Simulation summary

1. AuPd2SnBi intermetallic (P3m1): r²SCAN formation energy 0.0 eV/atom
2. CoPtSi (cobalt platinum silicide) (P4/nmm): PBEsol+DMFT largest lasting magnetic moment of any d shell in the paramagnetic regime 0.239 μ_B, largest unscreened (instantaneous) d-shell local moment 1.360 μ_B, quasiparticle mass enhancement 1.389
3. In4AlAsSb4 (R3m), -1% biaxial strain in the (0001) plane: GGA-PBEsol volume per atom 32 Å3/atom
4. TaTi2Se6 (tantalum titanium selenide) (C2/m), keeping the TaSn2Se6 lattice: MVS DOS within ~0.2 eV of EF 0.584 states/eV per atom, spin polarisation in the vicinity of the Fermi level 82.46 %, maximum local spin moment 0.390 μ_B
5. Sn6PdSe2 (P-62m): r²SCAN DOS within ~0.2 eV of EF 0.391 states/eV per atom
6. C6H4N2Se (P21/c): rev-vdW-DF2 (remark: doubtful) conduction-band effective mass 2.72 m_e
7. Cs2NaMnH6 (cesium sodium manganese hydride) (P-3m1), (0001) plane strained biaxially by -3%: HSE maximum local spin moment 2.142 μ_B
8. IrGa2 intermetallic (C2/m): GGA-PBEsol formation energy -0.4 eV/atom
9. PtCu6In intermetallic (P-6m2), at 5 gigapascals: r²SCAN ΔV/V -2.917 %
10. Co3Pd2Pt3 (P3m1): MACE-MPA-0 (machine-learned potential) bulk modulus B0 201 GPa
11. ordered CdS0.75Se0.25 (Pmm2): rev-vdW-DF2 volume per atom 23 Å3/atom
12. La2N2Se2Sn (I4/mmm): GGA-PBEsol softest optical mode frequency at q = 0 (negative if unstable) 68.63 cm-1